First-principles data

We ran TASK on r2SCAN geometries on InAlP2 (P-4m2) containing 1.4×10²¹ Cd atoms/cm³ in place of 12.5% of the Al atoms (neutral dopants arranged periodically in an ordered alloy, fixed undoped r2SCAN cell, without spin-orbit interaction) (remark: the same calculation in HSE06 missed its lab check) and found that its optical effective mass for the same hole doping modelled by a uniform neutralising background instead of dopants is 0.684 m_0 and its bare plasma energy of the undoped host with the same number of holes in jellium is 1.66 eV.
We ran r2SCAN on r2SCAN+rVV10 geometries on Sb-doped 2H-WSe2 (P63/mmc) with 2.08% of Se sites substituted (6.7×10²⁰ cm⁻³) (layered bulk, neutral dopants in a periodic supercell, undoped r2SCAN+rVV10 lattice parameters, without SOC) (remark: the same calculation in HSE06 missed its lab check) and found that its optical mass m_opt of the pristine host in the rigid-band approximation (RBA) at equivalent hole doping is 0.858 m_0 and its unscreened plasma frequency ħω_p (rigid-band model of the undoped host, same hole density) is 1.04 eV.
When α-Ga2O3 (R-3c) with Cl on 1.04% of the O sites (6.5×10²⁰ cm⁻³) (periodic array of neutral dopants, at the undoped r2SCAN lattice, no spin-orbit coupling) is calculated with LAK on r2SCAN geometries (remark: the same calculation in HSE06 missed its lab check), the rigid-band electron optical effective mass of the undoped host at equal carrier density is 0.377 m_0 and the unscreened plasma frequency ħω_p (rigid-band model of the undoped host, same electron density) is 1.54 eV.
We ran r2SCAN on r2SCAN+rVV10 geometries on Zr-doped 2H-MoSe2 (P63/mmc) with 4.17% of Mo sites substituted (6.7×10²⁰ cm⁻³) (layered bulk, neutral dopants in a periodic supercell, undoped r2SCAN+rVV10 lattice parameters, without SOC) (remark: the same calculation in HSE06 missed its lab check) and found that its optical mass m_opt of the pristine host in the rigid-band approximation (RBA) at equivalent hole doping is 1.00 m_0 and its unscreened plasma frequency ħω_p (rigid-band model of the undoped host, same hole density) is 1.36 eV.
We ran DFT (r2SCAN) on V-doped SiGe (F-43m, 3.7×10²⁰ cm⁻³, 1.56% of Si sites substituted) (neutral dopants arranged periodically in an ordered alloy, fixed undoped r2SCAN cell, without spin-orbit interaction) (remark: the same calculation in HSE06 missed its lab check) and found that its optical mass m_opt of the pristine host in the rigid-band approximation (RBA) at equivalent hole doping is 0.298 m_0 and its unscreened plasma frequency ħω_p (rigid-band model of the undoped host, same hole density) is 1.30 eV.
When InAlP2 (P-4m2) with Cd on 12.5% of the In sites (1.4×10²¹ cm⁻³) (ordered alloy, periodic array of neutral dopants, at the undoped r2SCAN lattice, no spin-orbit coupling) is calculated with DFT (r2SCAN) (remark: the same calculation in HSE06 missed its lab check), the optical mass m_opt of the pristine host in the rigid-band approximation (RBA) at equivalent hole doping is 0.694 m_0 and the unscreened plasma frequency ħω_p (rigid-band model of the undoped host, same hole density) is 1.64 eV.
We ran LAK on r2SCAN geometries on V-doped SiGe (F-43m, 6.25% of Si sites substituted, 1.5×10²¹ cm⁻³) (neutral dopants arranged periodically in an ordered alloy, fixed undoped r2SCAN cell, without spin-orbit interaction) (remark: the same calculation in HSE06 missed its lab check) and found that its optical mass m_opt of the pristine host in the rigid-band approximation (RBA) at equivalent hole doping is 0.363 m_0 and its unscreened plasma frequency ħω_p (rigid-band model of the undoped host, same hole density) is 2.36 eV.
When BAs (F-43m) with C on 6.25% of the B sites (2.3×10²¹ cm⁻³) (periodic array of neutral dopants, at the undoped r2SCAN lattice, no spin-orbit coupling) is calculated with DFT (r2SCAN) (remark: the same calculation in HSE06 missed its lab check), the rigid-band electron optical effective mass of the undoped host at equal carrier density is 0.404 m_0 and the unscreened plasma frequency ħω_p (rigid-band model of the undoped host, same electron density) is 2.79 eV.
We ran HSE06 on r2SCAN geometries on AlSb (F-43m) with Mg on 6.25% of the Al sites (1.1×10²¹ cm⁻³) (periodic array of neutral dopants, at the undoped r2SCAN+rVV10 lattice, no spin-orbit coupling) (remark: this method missed its lab check) and found that its optical mass m_opt of the pristine host in the rigid-band approximation (RBA) at equivalent hole doping is 0.437 m_0 and its unscreened plasma frequency ħω_p (rigid-band model of the undoped host, same hole density) is 1.84 eV.
We ran TASK on r2SCAN geometries on GaP (F-43m) with 6.25% of the P atoms replaced by Se (1.5×10²¹ cm⁻³) (without spin-orbit coupling, periodic arrangement of neutral dopant atoms, undoped bulk r2SCAN cell dimensions) (remark: the same calculation in HSE06 missed its lab check; the sampled k-points may miss some valleys) and found that its electron optical effective mass (undoped host, same electron concentration, jellium background) is 0.395 m_0 and its bare plasma frequency ωp of the dopant-free host with equally many electrons in jellium is 2.32 eV.
We ran LAK on r2SCAN geometries on cubic SrTiO3 (Pm-3m) doped with Y on 12.5% of the Sr sites (2.1×10²¹ cm⁻³) (without spin-orbit coupling, periodic arrangement of neutral dopant atoms, undoped bulk r2SCAN cell dimensions) (remark: the same calculation in HSE06 missed its lab check; forms that distort the whole host were lower) and found that its rigid-band electron optical effective mass of the undoped host at equal carrier density is 0.818 m_0 and its unscreened plasma frequency ħω_p (rigid-band model of the undoped host, same electron density) is 1.88 eV.
We ran TASK on r2SCAN geometries on crystalline GaAlAs2 (P-4m2) with 3.4×10²⁰ cm⁻³ of S impurities at 1.56% As-site occupancy (neutral dopants arranged periodically in an ordered alloy, fixed undoped r2SCAN cell, without spin-orbit interaction) (remark: the same calculation in HSE06 missed its lab check) and found that its rigid-band electron optical effective mass of the undoped host at equal carrier density is 0.281 m_0 and its unscreened plasma frequency ħω_p (rigid-band model of the undoped host, same electron density) is 1.30 eV.
When Be-doped Si (Fd-3m, 7.7×10²⁰ cm⁻³, 1.56 at.% substitutional Be) (without spin-orbit coupling, periodic arrangement of neutral dopant atoms, undoped bulk r2SCAN cell dimensions) is calculated with DFT (r2SCAN) (remark: the same calculation in HSE06 missed its lab check), the optical mass m_opt of the pristine host in the rigid-band approximation (RBA) at equivalent hole doping is 0.393 m_0 and the unscreened plasma frequency ħω_p (rigid-band model of the undoped host, same hole density) is 2.33 eV.
When BAs (F-43m) with 6.25% of the B atoms replaced by Sn (2.3×10²¹ cm⁻³) (without spin-orbit coupling, periodic arrangement of neutral dopant atoms, undoped bulk r2SCAN cell dimensions) is calculated with LAK on r2SCAN geometries (remark: the same calculation in HSE06 missed its lab check), the rigid-band electron optical effective mass of the undoped host at equal carrier density is 0.419 m_0 and the unscreened plasma frequency ħω_p (rigid-band model of the undoped host, same electron density) is 2.74 eV.